Crystal	Symmetry	System	Functional	Remark	Result
HfVAl2	P4/mmm	-	MACE-MPA-0 (machine-learned potential)	-	bulk elastic modulus 133 GPa
ZrSe	P63/mmc	-	SevenNet-0 (machine-learned potential)	-	relative energy vs. the P-6m2 polymorph -0.10 meV/atom
Be2Si2P3Sb	C2	-	N12	-	bulk elastic modulus 96 GPa
BaPdO3	P6_3mc, #186	-	DFT-LDA	doubtful: it includes the strain energy of another functional's geometry	E_form -1.76 eV per atom
Ag2Se3Mo3O16	C2, #5	-	SevenNet-l3i5 (machine-learned potential)	without LO-TO splitting	highest optical phonon frequency at Γ 945 cm-1
NaCa2InCl6	R3, #146	-	GGA-PBEsol	-	static k value 9.7
Zn2SiGeSe6	R3, #146	+1.5% uniaxial strain along [0001]	PET-OMat-S+D3(BJ) (machine-learned potential)	without LO-TO splitting	highest optical phonon frequency at Γ 351 cm-1
V3Ge2Sn	P3m1	-	r²SCAN	doubtful	volumetric mass density 5.820 g/cm3; mean nearest-neighbour distance 2.569 angstrom; unit-cell edge length a 4.020 angstrom; lattice parameter c 16.99 angstrom; mean distance d_avg of the 4 nearest atoms from the V site 2.570 angstrom